Calculated properties

At the DFT-HSE06 level, a substitutional As impurity at the Si site in beta-silicon nitride (P6₃/m) (charge -2, spin 1/2, about C1 symmetry, nucleus: Si with 4 N at 1.71 to 1.77 Å, 3.11 Å from the atom with the most spin) (remark: this charge is never the stable one; the isotropic part lacks core polarization) shows a ²⁹Si isotropic hf coupling (Axx + Ayy + Azz)/3 of -16.2 MHz and an anisotropic HF interaction constant b for ²⁹Si (defined by A∥ = a + 2b) of -1.04 MHz.
At the DFT-HSE06 level, the B-C pair (B_Si–C_Si) in quartz (silica) (P3₂21) (charge 0, spin 1/2, about C1 symmetry, nucleus: Si with 4 O at 1.61 to 1.62 Å, 4.08 Å from the atom with the most spin) (remark: the isotropic part lacks core polarization) shows a ²⁹Si isotropic hf coupling (Axx + Ayy + Azz)/3 of -3.65 MHz and an anisotropic HF interaction constant b for ²⁹Si (defined by A∥ = a + 2b) of -0.69 MHz.
At the DFT-HSE06 level, the O-vacancy pair (O_C–V_Si) in 3C-silicon carbide (3C polytype, charge 0, spin 1, about C3v symmetry, nucleus: Si with 4 C at 1.88 to 1.89 Å, 4.65 Å from the atom with the most spin, mean of 3 alike) (remark: the isotropic part lacks core polarization) shows a ²⁹Si isotropic hf coupling (Axx + Ayy + Azz)/3 of -1.35 MHz and an anisotropic HF interaction constant b for ²⁹Si (defined by A∥ = a + 2b) of -0.34 MHz.
According to PBEsol on HSE06 geometries, Co at a substitutional site in silicon (Si) (charge -1, spin 1, about Cs symmetry, nucleus: Si with 1 Co at 2.31 Å and 3 Si at 2.33 to 2.38 Å, 2.31 Å from the atom with the most spin, mean of 2 alike) (remark: the isotropic part lacks core polarization) has a ²⁹Si isotropic hf coupling (Axx + Ayy + Azz)/3 of -9.34 MHz and an anisotropic HF interaction constant b for ²⁹Si (defined by A∥ = a + 2b) of -4.52 MHz.
According to DD-PBE0 on HSE06 geometries, the H-H pair (Hᵢ–Hᵢ) in zircon-type hafnium silicate (charge -1, spin 1/2, about C2 symmetry, nucleus: Si with 4 O at 1.63 to 1.64 Å, 2.22 Å from the atom with the most spin, mean of 2 alike) (remark: this charge is never the stable one; the isotropic part lacks core polarization) has a ²⁹Si isotropic hf coupling (Axx + Ayy + Azz)/3 of 8.35 MHz and an anisotropic HF interaction constant b for ²⁹Si (defined by A∥ = a + 2b) of -0.91 MHz.
At the PBEsol on HSE06 geometries level, Fe in an interstitial position in zinc blende SiGe (an ordered alloy, charge +1, spin 3/2, about C3v symmetry, nucleus: Si with 4 Ge at 2.38 to 2.44 Å and 1 Fe at 2.50 Å, 2.5 Å from the atom with the most spin) (remark: the isotropic part lacks core polarization) shows a ²⁹Si isotropic hf coupling (Axx + Ayy + Azz)/3 of 1.91 MHz and an anisotropic HF interaction constant b for ²⁹Si (defined by A∥ = a + 2b) of 0.97 MHz.